MACE-MPA-0 (machine-learned potential) predicts that CdCoO2 (P-4m2, #115) (uniaxial [110] strain of +0.5%) has an elastic strain energy of 0.042 meV atom⁻¹ and a uniaxial normal stress (compression negative) of 0.192 GPa.
r2SCAN+D3(BJ) gives Ga3AlSb4 (R3m) (+2% uniaxial strain along [0001], other dimensions held) an elastic strain energy of 3.772 meV atom⁻¹ and a uniaxial normal stress (compression negative) of 2.201 GPa.
SCAN gives CsSnCl2Br perovskite (P4/mmm, #123) (biaxial ε∥ = +2%, (001) plane) an elastic strain energy of 5.150 meV atom⁻¹ and an average in-plane stress (tensile positive) of 1.172 GPa.
CHGNet 0.3.0 (machine-learned potential) gives a sheet of BiSb5Se3Te6 (+1.5% uniaxial strain along a shortest lattice vector, other dimensions held) an elastic strain energy of 0.333 meV atom⁻¹ and an in-plane uniaxial stress (+ tensile, − compressive) of 0.227 N/m.
SevenNet-l3i5+D3(BJ) (machine-learned potential) gives BaSrHf2O6 (Pmm2) (+3% biaxial strain in the (100) plane) an elastic strain energy of 26.95 meV atom⁻¹ and an average in-plane stress (tensile positive) of 8.955 GPa.
GGA-PBE predicts that ordered Mg0.75Zn0.25O (Cmmm, #65) (uniaxial [100] strain of +1%) has an elastic strain energy of 0.678 meV atom⁻¹ and a uniaxial normal stress (compression negative) of 2.407 GPa.
GGA-PBE gives ordered Ge0.25Si0.75 (R3m, #160) (biaxial ε∥ = +1.5%, (0001) plane) an elastic strain energy of 5.683 meV atom⁻¹ and an average in-plane stress (tensile positive) of 2.795 GPa.
PET-OMat-S (machine-learned potential) gives Ga4N3P (P3m1, #156) (under biaxial strain of -4.5% in the (10-10) plane, other dimensions fixed) an elastic strain energy of 60.19 meV atom⁻¹ and an average in-plane stress (tensile positive) of -17.24 GPa.